At the PBE0-D3(BJ) level, gaseous NiF2 shows a μ of 0.00 D, a HOMO energy (E_HOMO) of -9.65 eV, a computed ΔE_HOMO-LUMO of 5.54 eV, an E_ZPE of 10.2 kJ/mol and an absolute entropy at 298 K and standard pressure of 263 J/(mol K).

At the scalar-relativistic r²SCAN level, a two-atom system of uncharged S and Re in free space (positive sign corresponds to δ+ on Re, lowest electronic state obtained) shows an electric dipole moment at an internuclear distance of 0.25 Å of -2.45 D, an electric dipole moment at an internuclear distance of 0.3 Å of -3.27 D, an electric dipole moment at an internuclear distance of 0.35 Å of -3.91 D, an electric dipole moment at an internuclear distance of 0.4 Å of -3.59 D, an electric dipole moment at an internuclear distance of 0.45 Å of -2.98 D and an electric dipole moment at an internuclear distance of 0.5 Å of -2.70 D.